Calculated properties

Crystal; Case; Functional; Interatomic distance d(Zr-O) [Å]
gaseous ZrO⁻; doublet, anion of: zirconium monoxide; ωB97X-D3(BJ); 1.758